Relaxed structures from a DFT study of O on S's site at the Zn core of the 30° Shockley partial in ZnS (F-43m)

They can include metastable forms and reference structures, such as a clean host or a free molecule. Learned potentials proposed many of the starting structures, and made any amorphous part.

The defect in the dipole's cell (OS287Zn288, charge -2), relaxed in r2SCAN:
576
Lattice="20.4859 -18.6917 0.9476 19.2474 18.6917 -1.1336 0 0 15.2456" pbc="T T T"
Zn 12.663 9.702 -0.465
Zn 25.909 9.754 -0.526
S 12.682 12.057 -0.469
S 25.897 12.069 -0.485
S 21.555 5.836 -0.367
Zn 17.109 6.583 -0.366
Zn 23.745 6.626 -0.433
S 17.098 8.926 -0.398
S 23.714 8.953 -0.442
Zn 19.301 9.711 -0.394
S 19.313 12.048 -0.373
Zn 14.903 12.807 -0.385
Zn 21.518 12.844 -0.402
Zn 21.628 3.504 -0.292
S 21.55 15.176 -0.335
Zn 17.174 15.942 -0.295
Zn 19.619 0.389 -0.1
Zn 12.993 0.329 -0.025
Zn 17.566 -2.724 0.088
Zn 24.223 -2.72 0.092
S 15.396 -3.518 0.167
S 28.75 -3.435 0.202
Zn 28.741 -5.797 0.299
S 13.269 -6.659 0.359
Zn 11.037 -2.736 0.39
Zn 8.858 -5.846 0.556
S 8.841 -3.546 0.64
S 35.446 -3.545 0.639
Zn 30.982 -2.756 0.55
Zn 4.515 -2.709 0.745
S 31.185 -0.401 0.766
S 37.764 -0.409 0.763
Zn 35.581 0.382 0.798
S 4.58 -0.374 0.85
Zn 2.415 0.41 0.916
Zn 9.134 0.308 0.961
S 35.743 2.71 0.989
Zn 4.832 3.518 1.096
Zn 31.473 3.548 1.077
Zn 29.245 0.612 1.229
S 9.324 2.677 1.22
S 31.447 5.862 1.179
S 29.254 2.857 1.346
Zn 7.122 6.6 1.252
Zn 27.032 6.667 1.349
S 11.559 5.766 1.412
S 27.013 8.98 1.37
Zn 24.813 12.864 1.432
Zn 11.573 3.378 1.461
Zn 24.908 3.527 1.528
S 18.24 5.826 1.548
S 24.854 5.852 1.474
Zn 13.764 6.555 1.492
Zn 20.435 6.608 1.536
S 13.771 8.913 1.45
S 20.411 8.942 1.512
Zn 15.98 9.687 1.506
Zn 22.61 9.734 1.468
S 16.004 12.031 1.522
S 22.609 12.063 1.498
Zn 18.212 12.82 1.538
S 16.118 2.711 1.605
S 22.741 2.722 1.625
Zn 18.306 3.488 1.627
S 18.26 15.158 1.606
Zn 20.471 15.961 1.582
S 20.744 -0.394 1.817
S 27.318 -0.39 1.785
Zn 16.315 0.376 1.814
Zn 22.921 0.395 1.782
S 14.169 -0.412 1.885
S 23.083 -15.943 2.029
S 18.695 -3.504 2.001
S 25.362 -3.484 2.029
Zn 20.882 -2.724 1.976
Zn 18.695 -15.179 2.063
S 18.764 -12.845 2.133
S 25.375 -12.827 2.118
Zn 20.968 -12.054 2.103
S 20.99 -9.716 2.121
Zn 23.196 -8.938 2.125
S 16.56 -6.622 2.148
S 23.19 -6.597 2.087
Zn 18.749 -5.833 2.087
Zn 25.398 -5.83 2.122
Zn 14.264 -2.732 2.069
Zn 27.579 -2.736 2.071
Zn 14.401 -12.063 2.211
S 27.623 -9.732 2.19
Zn 16.583 -8.946 2.167
S 29.847 -6.606 2.226
S 14.393 -9.746 2.252
Zn 29.837 -8.969 2.28
Zn 12.161 -5.877 2.272
S 12.128 -3.587 2.26
Zn 9.972 -8.947 2.396
S 9.956 -6.64 2.445
Zn 32.071 -5.87 2.39
S 32.108 -3.519 2.458
Zn 34.343 -2.765 2.542
S 5.579 -3.508 2.638
Zn 7.795 -2.699 2.567
S 7.833 -0.39 2.749
S 34.477 -0.422 2.701
Zn 32.329 0.418 2.706
Zn 38.869 0.393 2.676
S 1.313 -0.391 2.815
Zn 5.701 0.405 2.764
Zn 34.681 3.509 2.905
S 5.928 2.746 3.003
S 32.477 2.729 3.003
Zn 8.199 3.439 3.111
Zn 30.353 6.646 3.102
S 8.219 5.809 3.166
Zn 28.133 3.61 3.264
S 28.143 5.908 3.25
Zn 10.445 6.552 3.302
S 10.452 8.92 3.253
Zn 25.908 9.754 3.286
S 25.898 12.068 3.326
S 12.764 2.67 3.411
S 14.906 5.81 3.412
S 21.553 5.835 3.443
Zn 17.108 6.583 3.449
Zn 23.741 6.629 3.381
S 17.096 8.926 3.417
S 23.714 8.955 3.368
Zn 12.664 9.687 3.353
Zn 19.299 9.711 3.42
S 12.686 12.038 3.356
S 19.31 12.048 3.442
Zn 14.901 12.807 3.429
Zn 21.516 12.844 3.412
S 19.44 2.717 3.545
S 26.005 2.743 3.452
Zn 14.954 3.459 3.49
Zn 21.621 3.504 3.522
S 21.549 15.176 3.48
Zn 17.166 15.94 3.518
S 10.934 -0.543 3.705
S 17.447 -0.399 3.733
S 24.023 -0.398 3.714
Zn 19.614 0.387 3.707
Zn 26.168 0.432 3.663
Zn 12.994 0.329 3.788
Zn 21.99 -15.169 3.94
S 22.01 -3.498 3.897
Zn 17.565 -2.727 3.899
Zn 24.21 -2.731 3.917
S 19.777 -15.963 3.965
S 22.063 -12.829 4.006
Zn 17.674 -12.061 4.046
Zn 24.279 -12.054 4.023
S 24.304 -9.708 4.035
Zn 19.881 -8.942 4.028
S 19.865 -6.61 3.996
S 26.526 -6.59 4.042
Zn 22.064 -5.833 3.986
S 15.394 -3.52 3.978
S 28.749 -3.443 4.026
S 15.477 -12.856 4.113
S 17.684 -9.73 4.07
Zn 26.521 -8.945 4.088
Zn 15.442 -5.839 4.056
Zn 28.741 -5.814 4.117
Zn 13.287 -8.971 4.167
S 13.268 -6.662 4.17
Zn 11.037 -2.737 4.202
S 11.082 -9.732 4.285
Zn 8.859 -5.847 4.369
S 35.435 -3.543 4.449
Zn 30.989 -2.758 4.365
S 8.841 -3.547 4.452
Zn 4.513 -2.709 4.559
S 31.185 -0.399 4.607
S 37.766 -0.411 4.574
Zn 35.589 0.381 4.624
S 4.575 -0.374 4.666
Zn 2.41 0.409 4.735
Zn 9.136 0.308 4.773
S 35.739 2.712 4.806
Zn 4.829 3.516 4.908
Zn 31.464 3.573 4.943
S 9.325 2.677 5.032
S 31.445 5.879 5.001
Zn 7.12 6.598 5.064
Zn 29.262 0.611 5.175
S 29.25 2.86 5.165
S 11.559 5.767 5.227
Zn 27.032 6.668 5.173
S 27.014 8.98 5.18
Zn 24.814 12.862 5.243
Zn 11.574 3.379 5.274
S 24.852 5.855 5.284
Zn 13.763 6.557 5.308
S 13.769 8.916 5.273
S 20.412 8.938 5.323
Zn 15.978 9.692 5.32
Zn 22.611 9.731 5.282
S 15.999 12.036 5.339
S 22.61 12.06 5.309
S 16.121 2.709 5.417
S 22.732 2.72 5.435
Zn 18.31 3.485 5.443
Zn 24.896 3.533 5.36
S 18.242 5.823 5.36
Zn 20.438 6.604 5.351
Zn 18.208 12.823 5.352
S 18.252 15.161 5.421
Zn 20.464 15.963 5.395
S 20.724 -0.399 5.628
S 27.306 -0.392 5.59
Zn 16.32 0.374 5.628
Zn 22.894 0.393 5.605
S 14.172 -0.413 5.698
S 23.079 -15.945 5.843
S 18.69 -3.506 5.813
S 25.357 -3.486 5.843
Zn 20.877 -2.728 5.793
Zn 18.693 -15.18 5.879
S 18.762 -12.845 5.945
S 25.374 -12.829 5.93
Zn 20.967 -12.055 5.916
S 20.988 -9.717 5.933
Zn 23.194 -8.939 5.938
S 23.187 -6.599 5.899
Zn 18.746 -5.834 5.901
Zn 25.396 -5.831 5.939
Zn 14.264 -2.733 5.88
Zn 27.575 -2.74 5.907
Zn 14.402 -12.058 6.033
S 27.621 -9.735 6.002
Zn 16.582 -8.945 5.981
S 16.558 -6.622 5.96
S 29.846 -6.61 6.042
S 14.392 -9.742 6.065
Zn 29.836 -8.971 6.094
Zn 12.161 -5.879 6.084
S 12.128 -3.589 6.071
Zn 9.976 -8.955 6.209
Zn 32.068 -5.869 6.208
S 9.958 -6.646 6.256
S 32.103 -3.525 6.271
S 5.581 -3.51 6.449
Zn 34.332 -2.762 6.36
Zn 7.796 -2.699 6.378
S 34.486 -0.424 6.513
Zn 38.845 0.389 6.505
S 1.297 -0.389 6.633
S 7.834 -0.39 6.56
Zn 5.703 0.407 6.574
Zn 32.333 0.403 6.597
Zn 34.669 3.504 6.73
S 5.93 2.748 6.814
S 32.474 2.727 6.836
Zn 8.201 3.442 6.923
Zn 30.348 6.641 6.938
S 8.22 5.814 6.979
Zn 28.14 3.594 7.121
S 28.139 5.904 7.063
Zn 10.445 6.561 7.116
S 10.452 8.93 7.069
Zn 25.911 9.75 7.1
S 25.899 12.065 7.137
S 12.765 2.67 7.222
S 14.908 5.808 7.224
Zn 23.748 6.623 7.203
S 17.098 8.925 7.226
S 23.716 8.95 7.182
Zn 12.661 9.708 7.172
Zn 19.301 9.71 7.23
S 19.313 12.046 7.25
S 12.676 12.063 7.186
Zn 14.894 12.819 7.246
Zn 21.518 12.843 7.221
S 25.997 2.742 7.257
Zn 14.955 3.457 7.302
Zn 21.632 3.499 7.346
S 21.558 5.831 7.258
Zn 17.11 6.582 7.259
S 21.551 15.175 7.287
Zn 17.155 15.947 7.333
S 19.448 2.716 7.362
S 10.935 -0.544 7.516
S 17.452 -0.398 7.55
S 24.003 -0.397 7.516
Zn 19.622 0.386 7.531
Zn 26.164 0.43 7.486
Zn 12.995 0.328 7.599
S 22.01 -3.499 7.709
Zn 17.565 -2.726 7.713
Zn 24.212 -2.724 7.738
S 19.771 -15.965 7.781
Zn 21.985 -15.17 7.753
S 22.061 -12.83 7.818
Zn 24.277 -12.054 7.835
S 24.304 -9.709 7.846
Zn 19.881 -8.943 7.841
S 19.865 -6.61 7.809
Zn 22.064 -5.833 7.801
S 15.394 -3.52 7.79
S 28.749 -3.444 7.839
S 15.477 -12.858 7.928
Zn 17.672 -12.062 7.86
S 17.684 -9.731 7.882
Zn 26.521 -8.943 7.899
S 26.526 -6.592 7.853
Zn 15.441 -5.839 7.87
Zn 28.738 -5.798 7.93
Zn 13.286 -8.972 7.984
S 13.267 -6.663 7.983
Zn 11.038 -2.737 8.013
S 11.082 -9.734 8.102
Zn 8.86 -5.848 8.178
Zn 30.992 -2.701 8.176
S 8.842 -3.548 8.262
S 35.425 -3.532 8.27
Zn 4.514 -2.709 8.368
S 31.148 -0.404 8.392
S 37.723 -0.404 8.401
S 4.578 -0.374 8.474
Zn 2.414 0.411 8.54
Zn 35.516 0.368 8.487
Zn 9.137 0.308 8.585
S 35.728 2.703 8.628
Zn 4.832 3.521 8.719
S 9.326 2.677 8.843
Zn 31.41 3.521 8.795
S 31.445 5.852 8.822
Zn 7.123 6.608 8.876
S 29.229 2.805 8.968
S 11.56 5.768 9.037
Zn 27.04 6.657 8.991
S 27.015 8.974 8.994
Zn 11.574 3.38 9.085
S 24.86 5.842 9.101
Zn 13.765 6.557 9.117
S 13.773 8.915 9.079
S 20.413 8.939 9.133
Zn 15.981 9.691 9.129
Zn 22.612 9.732 9.093
S 16.005 12.034 9.144
S 22.611 12.061 9.119
Zn 24.815 12.863 9.054
S 16.122 2.71 9.229
Zn 24.932 3.512 9.196
S 18.243 5.824 9.171
Zn 20.439 6.605 9.161
Zn 18.212 12.822 9.159
S 18.259 15.159 9.224
Zn 20.468 15.962 9.202
S 22.752 2.718 9.257
Zn 18.31 3.486 9.254
S 20.748 -0.393 9.45
S 27.258 -0.385 9.353
Zn 16.319 0.375 9.44
Zn 22.932 0.389 9.437
S 14.171 -0.412 9.509
S 18.693 -3.504 9.626
Zn 20.881 -2.724 9.604
S 23.084 -15.943 9.652
Zn 18.68 -15.185 9.695
S 25.377 -12.823 9.742
Zn 20.964 -12.056 9.728
S 20.99 -9.718 9.745
Zn 23.196 -8.938 9.75
S 23.191 -6.599 9.711
Zn 18.747 -5.833 9.713
S 25.362 -3.489 9.654
Zn 14.264 -2.732 9.693
Zn 27.576 -2.675 9.707
Zn 29.383 0.545 9.683
S 18.76 -12.848 9.758
Zn 14.392 -12.069 9.848
S 27.627 -9.724 9.815
Zn 16.58 -8.948 9.794
S 16.559 -6.623 9.772
Zn 25.4 -5.824 9.75
S 14.392 -9.749 9.878
Zn 29.838 -8.945 9.908
S 29.849 -6.583 9.857
Zn 12.161 -5.878 9.896
S 12.128 -3.588 9.883
Zn 9.973 -8.951 10.02
Zn 32.058 -5.801 10.037
S 9.957 -6.643 10.067
S 32.083 -3.451 10.125
Zn 7.796 -2.699 10.189
Zn 34.316 -2.723 10.172
S 5.581 -3.509 10.259
Zn 38.86 0.391 10.297
S 1.307 -0.389 10.437
S 7.834 -0.39 10.37
S 34.345 -0.393 10.364
Zn 5.703 0.407 10.384
Zn 34.636 3.48 10.545
Zn 32.028 0.306 10.601
S 5.931 2.749 10.625
S 32.455 2.672 10.681
Zn 8.201 3.444 10.733
Zn 30.345 6.649 10.733
S 8.222 5.816 10.789
Zn 28.216 3.576 10.923
S 28.146 5.897 10.884
Zn 10.447 6.562 10.924
S 10.455 8.932 10.875
Zn 25.91 9.751 10.908
S 25.899 12.067 10.948
S 12.765 2.67 11.033
S 14.909 5.809 11.033
Zn 23.749 6.624 11.007
S 17.099 8.925 11.037
S 23.716 8.952 10.992
Zn 12.664 9.706 10.974
Zn 19.302 9.711 11.04
S 12.688 12.058 10.977
Zn 14.904 12.819 11.047
Zn 21.518 12.844 11.032
S 26.049 2.723 11.087
Zn 14.955 3.458 11.112
S 21.558 5.834 11.068
Zn 17.11 6.583 11.069
S 19.314 12.047 11.061
S 21.551 15.176 11.098
Zn 17.166 15.942 11.136
S 19.447 2.718 11.172
Zn 21.632 3.501 11.15
S 10.935 -0.543 11.327
Zn 19.622 0.388 11.338
Zn 26.266 0.382 11.321
S 17.452 -0.397 11.36
S 24.061 -0.386 11.358
Zn 12.994 0.329 11.41
S 22.017 -3.494 11.52
Zn 17.566 -2.725 11.524
Zn 24.219 -2.715 11.537
S 19.781 -15.963 11.587
Zn 21.991 -15.165 11.561
S 22.067 -12.824 11.629
Zn 24.284 -12.043 11.646
S 19.869 -6.609 11.62
Zn 22.068 -5.828 11.609
S 15.396 -3.518 11.602
S 28.823 -3.342 11.642
S 15.472 -12.873 11.74
Zn 17.664 -12.068 11.67
S 17.684 -9.734 11.693
S 24.317 -9.695 11.658
Zn 19.881 -8.943 11.651
Zn 26.534 -8.915 11.71
S 26.557 -6.558 11.663
Zn 15.443 -5.837 11.68
Zn 28.768 -5.712 11.736
Zn 13.287 -8.97 11.792
S 13.269 -6.66 11.794
Zn 11.038 -2.736 11.825
S 11.082 -9.726 11.911
Zn 8.859 -5.847 11.99
Zn 31.072 -2.423 12.04
Zn 29.59 0.463 12.047
S 8.842 -3.547 12.074
S 35.438 -3.537 12.062
Zn 4.515 -2.709 12.179
S 37.755 -0.41 12.191
Zn 35.562 0.361 12.216
S 4.579 -0.374 12.285
Zn 2.414 0.411 12.35
O 31.405 -0.475 12.411
Zn 9.136 0.309 12.395
S 35.748 2.698 12.424
Zn 4.833 3.522 12.529
Zn 31.422 3.584 12.57
S 31.449 5.891 12.629
S 9.325 2.678 12.654
Zn 7.124 6.609 12.685
S 29.287 2.767 12.811
S 11.56 5.768 12.847
Zn 27.037 6.666 12.787
S 27.014 8.981 12.805
Zn 11.574 3.38 12.895
S 24.858 5.848 12.909
Zn 13.765 6.557 12.927
S 13.773 8.915 12.886
S 20.413 8.941 12.945
Zn 15.981 9.691 12.938
Zn 22.612 9.733 12.902
S 22.611 12.061 12.931
Zn 24.814 12.863 12.865
S 16.121 2.71 13.039
Zn 24.929 3.517 12.963
S 18.242 5.825 12.982
Zn 20.438 6.606 12.97
S 16.005 12.034 12.954
Zn 18.213 12.822 12.97
S 18.26 15.16 13.035
Zn 20.47 15.963 13.013
S 22.75 2.723 13.063
Zn 18.309 3.487 13.063
S 27.515 -0.317 13.226
Zn 16.319 0.375 13.25
Zn 22.921 0.394 13.228
S 14.171 -0.412 13.32
S 20.743 -0.392 13.258
S 18.696 -3.502 13.437
Zn 20.883 -2.723 13.412
S 23.084 -15.942 13.463
Zn 18.691 -15.181 13.498
Zn 20.968 -12.051 13.537
S 23.202 -6.588 13.52
Zn 18.75 -5.831 13.522
S 25.384 -3.465 13.458
Zn 14.264 -2.731 13.503
Zn 27.585 -2.634 13.476
S 18.765 -12.845 13.566
S 25.378 -12.823 13.552
S 20.994 -9.713 13.555
S 27.628 -9.722 13.624
Zn 16.585 -8.944 13.603
Zn 23.201 -8.929 13.558
S 16.562 -6.62 13.583
Zn 25.411 -5.808 13.551
Zn 14.403 -12.059 13.653
S 14.396 -9.741 13.689
Zn 29.839 -8.947 13.71
S 29.852 -6.582 13.655
Zn 12.161 -5.877 13.706
S 12.128 -3.587 13.694
Zn 9.973 -8.949 13.829
Zn 32.065 -5.82 13.81
S 9.957 -6.64 13.879
S 32.116 -3.467 13.887
Zn 34.358 -2.756 13.981
Zn 7.796 -2.698 14
Zn 32.277 0.29 13.992
S 5.58 -3.509 14.071
S 34.485 -0.425 14.134
Zn 38.86 0.392 14.104
S 1.309 -0.389 14.247
S 7.834 -0.389 14.181
Zn 5.703 0.408 14.195
Zn 34.656 3.481 14.33
S 32.48 2.65 14.42
S 5.93 2.749 14.436
Zn 8.201 3.443 14.544
Zn 30.343 6.658 14.541
Zn 28.168 3.592 14.646
S 8.221 5.814 14.599
S 28.142 5.904 14.686
Zn 10.446 6.56 14.734
S 10.453 8.93 14.682
S 12.764 2.67 14.844
S 14.908 5.808 14.844
S 26.024 2.742 14.887
Zn 14.954 3.458 14.923
Zn 26.227 0.416 15.016
S 19.445 2.72 14.982
S 10.933 -0.543 15.138
S 24.058 -0.388 15.144
S 17.451 -0.396 15.171
S 22.021 -3.492 15.33
S 19.779 -15.963 15.397
Zn 21.991 -15.168 15.372
S 22.064 -12.827 15.439
S 19.871 -6.608 15.43
Zn 22.07 -5.828 15.417
S 15.476 -12.874 15.546
Zn 17.669 -12.067 15.478
Zn 24.28 -12.05 15.457
S 17.686 -9.734 15.503
S 24.307 -9.705 15.468
Zn 19.883 -8.942 15.461
Zn 26.523 -8.938 15.52
S 26.53 -6.585 15.474
Zn 15.443 -5.837 15.491
Zn 13.287 -8.968 15.601
S 11.081 -9.722 15.724
